Simulation summary

cubic BN, vanadium substitutional on boron, charge -1, spin 3/2, about C3v symmetry, nucleus: B with 4 N at 1.50 to 1.59 Å, 2.57 Å from the atom with the most spin, mean of 3 alike
functional: PBEsol on HSE06 geometries
remark: the sign means little, as η is near 1
¹¹B nuclear quadrupole coupling eQV_zz/h: 0.44 MHz